## adsorbed HCl on Si/Ti-terminated Ti5Si3(0001)
rev-vdW-DF2 results
remark: this method missed its lab check on binding energies; the program warned about an electronic state
adsorption free energy in the harmonic approximation at 200 °C and 10 Pa: 0.53 eV
adsorption free energy in the harmonic approximation at 300 °C and 10 Pa: 0.72 eV
adsorption free energy in the harmonic approximation at 400 °C and 10 Pa: 0.92 eV